DFT results

Crystal & Case & Method & Remark & Energy change of the surface reaction, each species adsorbed on its own [eV] \\
\hline
the reaction CH3O* → HCHO* + H* on Al-terminated θ-CuAl2(001) & - & r2SCAN+rVV10//rev-vdW-DF2 & not checked against measurements & 0.27 \\
the reaction MoO2Cl2* → MoOCl2* + O* on Si-terminated tetragonal MoSi2(112) precovered with 12.1 O per nm² & 1.24 nm² cell & RPBE//rev-vdW-DF2 & this method puts whole depositions too far uphill; the surface itself rearranges; an adsorbed state may be short-lived; it may split as it lands; the layer rearranges into a higher form than its reference, and a lower one may exist; the layer has a lower arrangement that the search missed; may include a further rebuilding of the surface & 1.93 \\
reaction TaCp2* → Ta(cyclo[CCHCHCHCH])(Cp)* + H* on Si-terminated TaSi2(10-12) & - & RPBE//rev-vdW-DF2 & this method puts whole depositions too far uphill & -0.77 \\
surface step SiH$_{2}$OC(CH$_{3}$)(CHC(CH$_{3}$)(O))* → acac* + SiH$_{2}$* on the Ni/Si-terminated NiSi(111) surface & acac: acetylacetonate & RPBE//rev-vdW-DF2 & not checked against measurements & -0.46 \\
surface reaction SiF(ads) → F(ads) + Si(ads) on Mo(321) & - & r2SCAN+rVV10//rev-vdW-DF2 & not checked against measurements & -0.84 \\
TiH(NH$_{2}$)* dissociation into TiH* and NH$_{2}$* on the N/Ti-terminated TiN(100) surface & - & RPBE//rev-vdW-DF2 & this method puts whole depositions too far uphill & 1.74 \\
CCHCHCCHCHCHCO* → CHCHCHCCHCHC* + CO* on Rh(211) & - & r2SCAN+rVV10//rev-vdW-DF2 & not checked against measurements; the slab's lower magnetic state isn't used & -1.18 \\
SiH$_{2}$N(C(CH$_{3}$)(NCH(CH$_{3}$)$_{2}$))(CH(CH$_{3}$)$_{2}$)* → iPr-amd* + SiH$_{2}$* on the Si-terminated NiSi$_{2}$(111) surface & iPr-amd: N,N'-diisopropylacetamidinate & RPBE//rev-vdW-DF2 & not checked against measurements & -0.08 \\
the reaction Ti(N(CH3)2)* + H* → Ti* + HN(CH3)2* on Al-terminated Al3Ti(110) & - & RPBE//rev-vdW-DF2 & this method puts whole depositions too far uphill; the program warned about an electronic state & 0.29 \\
reaction Ti(C$_{2}$H$_{5}$)F$_{3}$(a) → Ti(C$_{2}$H$_{4}$)F$_{3}$(a) + H(a) on Al-terminated γ-TiAl(110) & - & rev-vdW-DF2 & this method puts whole depositions too far uphill & 0.18 \\
reaction Ta((CH3)3CN)(CH3NCH2)(N(CH3)2)2* → Ta((CH3)3CN)(N(CH3)2)2* + CH3NCH2* on N-terminated ε-TaN(10-11) & - & rev-vdW-DF2 & this method puts whole depositions too far uphill & -2.18 \\
dissociation of adsorbed CH$_{3}$C(CH$_{2}$)CH$_{3}$ into adsorbed CH$_{3}$C(CH$_{2}$)CH$_{2}$ and H on Mo/N-terminated β-Mo$_{2}$N(001) & - & RPBE//rev-vdW-DF2 & not checked against measurements & -0.27 \\